Simulation summary

We ran r²SCAN ΔSCF on a boron–silicon defect pair (B<sub>N</sub>–Si<sub>B</sub>) in h-BN (P6<sub>3</sub>/mmc) (at the measured lattice, charge +1, atom: Si with 3 N at 1.70 to 1.92 Å and 1 B at 1.85 Å, part of the defect) (remark: such values missed their lab check; the frozen core may make Si's shifts 10 to 20% too large) and found that its Si 2p XPS chemical shift vs. Si on the B site (q = +1) is -0.91 eV, its initial-state term of ΔE<sub>B</sub>(Si 2p) (reference: Si on the B site, defect charge +1) is -0.61 eV and its Si 2p XPS shift due to final-state effects (referenced to silicon substituting for boron in the +1 charge state) is -0.30 eV.
When bond cleavage in SiH<sub>2</sub>I<sub>2</sub>* giving SiHI<sub>2</sub>* + H* on Si-terminated C54-TiSi<sub>2</sub>(111) after preadsorption of 5.9 I atoms nm⁻² (1.36 nm² cell) is calculated with harmonic transition-state theory on r²SCAN+rVV10//rev-vdW-DF2 (remark: the same calculation in rev-vdW-DF2 missed its lab check on clean surfaces' barriers; the surface itself rearranges; the layer rearranges into a higher form than its reference, and a lower one may exist; the layer has a lower arrangement that the search missed; only an estimate, as no saddle converged), the log10 of the site-normalized backward rate constant in s⁻¹ at unit coverages, 300 °C is 2.6.